Calculated properties

[DFT (r2SCAN)] HfZrO₄ (Pc), +0.5% biaxial strain in the (001) plane: lowest Γ-point phonon frequency excluding acoustic modes (imaginary reported as negative) = 123.2 cm⁻¹, average high-frequency dielectric constant = 4.871, direction-averaged n(0) = 2.207
[hybrid DFT (HSE06)] AgCuSb₂ (Amm2) (remark: doubtful: it includes the strain energy of another functional's geometry): E_f = 0.11 eV/atom
[DFT (PBEsol)] CdCoCu₄O₆ (Pmm2) (remark: not the ground state): average volume per atom = 10.8 Å^3/atom
[optB86b-vdW] Cu2CdPbS2Se2 (Fmm2): density of states N(E) averaged over approximately E_F ± 0.2 eV = 0.268 states/eV per atom
[MS0] FrBa₂F₅ (I4/mmm): average volume per atom = 22.8 Å^3/atom
[BLYP] Ca₂AuO₂Br (R-3m): conduction-band effective mass = 0.64 mₑ
[DFT (r2SCAN)] In₄AsPSb₂ (Cm), +3.6% shear strain between [010] and [100]: ⟨d_NN⟩ = 2.650 angstrom, shortest P–neighbor distance in the first coordination shell = 2.572 angstrom, maximum first-shell bond length around phosphorus = 2.632 angstrom
[DFT (PBEsol)] MgSiO3 (R32): hole effective mass m_h* harmonically averaged over directions = 2.696 mₑ, VRH shear modulus G = 129.1 GPa, Young's modulus E in the Hill approximation = 323.0 GPa, second-order elastic constant C11 = 378.4 GPa, second-order elastic constant C12 = 149.9 GPa [experiment: MgSiO3 (perovskite (GdFeO3 type), Pnma): shear modulus = 184.2 GPa (Hill average); MgSiO3 (phase not stated): Young's modulus = 90 GPa (ceramic)]
[DFT (r2SCAN)] LaSc₃S₄ (Pm-3m), +1.5% biaxial strain in the (001) plane, other dimensions held (remark: without LO-TO splitting): highest-frequency Γ mode without LO–TO splitting = 376 cm⁻¹
[LAK] Na₃VO₄ (P-43m): calculated band-gap energy = 4.27 eV
[SevenNet-l3i5 (machine-learned potential)] Al₅Bi₂AsSe₃ (Pmm2): average volume per atom = 29.9 Å^3/atom
[DFT (PBEsol)] LuInS₂ (R3m) (remark: without LO-TO splitting): highest-frequency Γ mode without LO–TO splitting = 276 cm⁻¹